FeSe2 (space group Pa-3) was studied in PBEsol, where its formation energy from the elements equals -0.45 eV/atom. In experiments on FeSe2 (phase not stated), the formation enthalpy is -108.7 kJ/mol (298.15 K, derived from measured decomposition enthalpy at 857 K, decomposition calorimetry).